Computed values

[HISS] CaMg2Rh (Pnma, orthorhombic): calculated band gap = 0.00 eV
[r²SCAN] Zr2TiMoC4 (P-1, triclinic), silicon on the carbon site (SiC) (next to 2 Mo, 1 Ti and 3 Zr), 1 in 16: lattice parameter a = 3.263 angstrom, b lattice parameter = 5.595 angstrom, cell parameter along the c axis = 5.566 angstrom, average distance from the dopant site to its 6 nearest neighbors = 2.516 angstrom, change in average atomic volume = 3.615 %
[rVV10] Ti2Ru3RhAl2 (Pmm2, orthorhombic), neutral rhodium monovacancy (VRh), 32-atom cell, from the pure elements (remark: doubtful: it includes the strain energy of another functional's geometry): formation energy = 2.62 eV
[WC] Au2Sn (I4/mmm): density of states N(E) averaged over approximately EF ± 0.2 eV = 0.290 states/eV per atom, ⟨vF⟩ = 10.72 10⁵ m/s
[MACE-MPA-0 (machine-learned potential)] Mg4SnSiO8 (P3m1), neutral O vacancy (site 3 of 4), 42-atom cell, from the pure elements: formation energy = 6.65 eV
[r²SCAN] (11-20)-oriented CoNi3 surface (P-6m2, hexagonal), 4.9 Å film: WF = 4.38 eV
[r2SCAN+SOC] Sc2C (discandium carbide) (P-3m1, trigonal): density of states N(E) averaged over approximately EF ± 0.4 eV = 0.737 states/eV per atom
[HSE] Y6C2N (C2/m, monoclinic), neutral carbon antisite on the nitrogen site (CN), 36-atom cell: density of states N(E) averaged over approximately EF ± 0.4 eV = 0.500 states/eV per atom